Computed values

optB86b-vdW predicts that Mn-site Zn in MnFeAs (F-43m) (1-in-8 replacement) (remark: doubtful: it includes the strain energy of another functional's geometry) has a substitution energy E_sub of 1.16 eV.
DFT-LDA gives Fe4NiAl3 (Cmmm) a calculated energy gap of 0.00 eV.